Calculated properties

Q: What does PBE+U give for rhombohedral CaMn3PtO6 in R-3c?
A: The net spin moment is 0.00 Bohr magnetons per atom.

Task: estimate the PBEsol result for rhombohedral BaNi2P2O8 in R-3 (ε_biax = +1.5% in the (10-10) plane, all other strains zero).
Answer: net spin moment 0.00 Bohr magnetons per atom

Q: What does LDA+SOC give for cubic PrN in Fm-3m?
A: The net spin moment is 0.89 Bohr magnetons per atom.

Task: estimate the PBEsol result for monoclinic CoNiO2 in P2/m.
Answer: net spin moment 0.00 Bohr magnetons per atom

Task: estimate the PBEsol result for orthorhombic NiVAs2 in Pmn2_1 (-1.6% uniaxial deformation along [100]).
Answer: net spin moment 0.17 Bohr magnetons per atom

Q: What does r²SCAN give for tetragonal GdB2C2 in P4/mbm?
A: The net spin moment is 1.42 Bohr magnetons per atom.

Q: What does r²SCAN give for an ultrathin sheet of CdCoBr4 (biaxial in-plane strain ε = +2%)?
A: The net spin moment is 0.50 Bohr magnetons per atom.

Task: estimate the PBEsol result for orthorhombic TiFeCoNi in Pmm2 (constrained to the MnFeCoNi lattice).
Answer: net spin moment 0.31 Bohr magnetons per atom

Q: What does vdW-DF-C09 give for Cr2GeO4F2 in Pnma (on the lattice of V2GeO4F2)?
A: The net spin moment is 0.67 Bohr magnetons per atom.

Q: What does PBE+U give for CaFe4O7 in C2/c?
A: The net spin moment is 0.00 Bohr magnetons per atom.

Q: What does SCAN give for rhombohedral K3NaCrCl6 in R-3m?
A: The net spin moment is 0.36 Bohr magnetons per atom.

Task: estimate the revTPSS result for rhombohedral BaFe2HfO6 in R32.
Answer: net spin moment 0.63 Bohr magnetons per atom